diamond cubic Si, nitrogen–nitrogen complex (N_i–N_Si), charge state 0, C2 symmetry by r2SCAN => N–Si separation averaged over 3 neighbours of the defect's other nitrogen atom (64-site supercell, single-k-point sampling) 1.798 Å, mean separation of one of the defect's two nitrogen atoms from 3 neighbouring silicon atoms in a cell of 64 lattice sites sampled at one k-point 1.799 Å, net spin magnetic moment 0 μ_B